crystal  symmetry  system  method  remark  energy of formation [eV]
orthorhombic Ag2Cu7Al3  Imm2, orthorhombic  neutral missing Cu atom (site 2 of 4), pure-element reservoirs, 36-atom supercell  DFT (PBEsol)  -  0.88
CdO  P63mc  neutral H interstitial, 32-atom cell, O-rich  AM05  doubtful: it includes the strain energy of another functional's geometry  -0.25
orthorhombic La2RhPtZn4  Amm2, orthorhombic  neutral missing Pt atom, pure-element reservoirs, 32-atom supercell  DFT (PBEsol)  doubtful: it relaxed to a cell whose proportions differ from the given one's by over 8%  2.05
tetragonal Sc2Rh5P2  P4/mmm, tetragonal  neutral antisite P on the Rh sublattice (14-fold site), pure-element reservoirs, 36-atom supercell  rVV10  doubtful: it includes the strain energy of another functional's geometry  -0.09
monoclinic Zr6C3N2  C2/m, monoclinic  neutral missing C atom (site 1 of 2), pure-element reservoirs, 33-atom supercell  r2SCAN+SOC  -  2.95
trigonal ordered Cd0.5Zn0.5Te  P3m1, trigonal  neutral Zn interstitial, pure-element reservoirs, 36-atom supercell  r2SCAN+rVV10+SOC  doubtful: it includes the strain energy of another functional's geometry  1.74
tetragonal NbCuIn2  P4/mmm, tetragonal  neutral missing Nb atom, pure-element reservoirs, 32-atom supercell  hybrid DFT (HSE06)  doubtful: it includes the strain energy of another functional's geometry  0.46
In8P5Sb3  Cm  neutral Li interstitial, 32-atom cell, from the pure elements  TPSS  doubtful: it includes the strain energy of another functional's geometry  -0.25